DFT results

[PBE0-D3(BJ)//ωB97X-D3(BJ)] the gas-phase ion-pair formation e⁻ + CMe4 → tBu⁺ + CH3⁻ + e⁻, parent molecule: neopentane (remark: not checked against measurements): 0 K thermochemical threshold energy = 10.29 eV
[r2SCAN + Boltzmann transport] Pd5Sr (No. 191) (remark: this method missed its lab check): ρph along the a axis at 673 K = 50.8 micro-ohm cm, ρph along the c axis at 673 K = 40.2 micro-ohm cm, directionally averaged electron-phonon resistivity at 673 K = 46.7 micro-ohm cm
[DFT (LDA)] wurtzite GaN alloyed with Mg and Zr at 16.7% and 16.7% of the cation sites, respectively, stress-free, one quasi-random Ga32Mg8Zr8N48 cell (remark: not checked against measurements): cell length a = 3.260 Å, lattice parameter c = 5.166 Å
[HSE06-D3//r2SCAN+rVV10] Zr(NEtMe)4 adsorbed on a free monolayer of WSe2, coverage 0.66 per nm², intact (remark: not checked against measurements): ΔE_ads (negative means binding) = -1.38 eV
[a collision-limit estimate on ωB97M-V//PBE0-D3(BJ)] gas-phase reaction [In(OMe)]2 → 2 In(OMe) (remark: not checked against measurements): log10 of an upper bound on the high-pressure rate constant in s⁻¹ at 200 °C = 0.9, log10 of an upper bound on the high-pressure rate constant in s⁻¹ at 300 °C = 3.8, log10 of an upper bound on the high-pressure rate constant in s⁻¹ at 400 °C = 5.9
[RPBE//rev-vdW-DF2] Hf5Si3 (P63/mcm): E_f = -0.72 eV per atom; vs experiment: formation enthalpy = -559 kJ/mol (298 K)
[r2SCAN+rVV10] polar orthorhombic (Pca21) Hf0.5Zr0.5O2 with Al on 6.25% of the cation sites and compensating vacancies on 1.56% of the O sites, (001) film at -3% biaxial strain, one quasi-random Hf15Zr15Al2O63 cell: density = 8.322 g/cm³, effective IR-active phonon frequency = 316 1/cm
[LAK ΔSCF on r2SCAN geometries] amorphous form of InGaZnO4, Zn atom (neighbours O at 1.91, 1.98 and 2.01 Å; H at 1.74 Å; nearest metal Ga at 2.91 Å; 1.74 Å from the defect) at an O vacancy holding two H (charge +2; as one H on metal and a hydroxyl; the missing O was bonded to 2 In, 1 Ga and 1 Zn; nearest metals In at 2.0 Å, Zn at 2.1 Å, Ga at 2.3 Å, In at 2.8 Å and Zn at 3.2 Å) (remark: not checked against measurements; a learned potential made the glass; without the cell's charged background, about 0.2 eV higher per unit of positive charge): EB(Zn 2p) − ⟨EB(Zn 2p, defect-free film)⟩ = 0.39 eV